Simulation summary

ScSeCl, Cl_{Se} (q = 0) in a sheet, 36-atom simulation cell, with respect to the elemental phases | LDA (remark: doubtful: it includes the strain energy of another functional's geometry) | E_f -0.59 eV
CuGa2Te4 (space group P-42m, No. 111) | PBEsol+D3(BJ) | density of states within about 0.4 eV of the Fermi energy 0.464 states/eV per atom
Sr2SnO4 (space group P42/ncm), Cd substituting for Sr, 1 in 8 | r²SCAN | substitution energy 4.32 eV
InGaS2Se (space group Cmc21), sheet, 1 layer | HSE06+D3 | electron affinity 4.23 eV
Ti3MoGa2 (space group Cmmm), (010) surface, 12.9 Å film | r²SCAN | density of states within about 0.2 eV of the Fermi energy 0.716 states/eV per atom
Cd2ZnSeTe2 (space group Cmc2_1, No. 36), (010) face, 7.6 Å thick film | WC (remark: doubtful: it includes the strain energy of another functional's geometry) | specific surface energy 0.29 J m-2
Sn2PtS6 (space group C2/m, No. 12) | rVV10 (remark: without LO-TO splitting) | highest phonon wavenumber at q = 0 (without LO–TO splitting) 316 cm⁻¹
FeIr7 (space group I4/mmm, No. 139), Ru_{Fe}, on 1 of 4 sublattice sites | LDA | density of states within about 0.4 eV of the Fermi energy 0.954 states/eV per atom | spin polarization near EF 0.97 % | maximum local spin moment 2.646 Bohr magnetons
TiSe (space group P-6m2, No. 187), (11-20) face, 8.4 Å thick film | r2SCAN+SOC | density of states within about 0.2 eV of the Fermi energy 0.607 states/eV per atom
TiTaAlC (space group P-6m2), S substituting for C, 1 in 8 | HSE06 | density of states within about 0.4 eV of the Fermi energy 0.299 states/eV per atom
BaMg2Si2 (space group I4/mmm, No. 139), (100) face, 6.9 Å thick film | r2SCAN+SOC | WF 3.47 eV
Mg2PtPd3 (space group Cmmm), (100) surface, 8.0 Å film | r2SCAN+SOC (remark: doubtful: it includes the strain energy of another functional's geometry) | specific surface energy 1.59 J m-2